{"formula": "Ag2In2Se5TeZr2", "sg": "No. 6", "xc": "HSE12", "remark": "doubtful: it includes the strain energy of another functional's geometry", "energy of mixing from AgInZrTe3 and AgInZrSe3 in the P21/m structure [meV/atom]": 21.14}